Calculated properties

1. K2LaBiSe4 (space group P2/m): HSE06 theoretical band gap 2.41 eV
2. Hf4RhIn (space group P4/mmm), +2.4% biaxial strain in the (001) plane: HSE06 (remark: doubtful) energy relative to the unstrained cell 7.686 meV/atom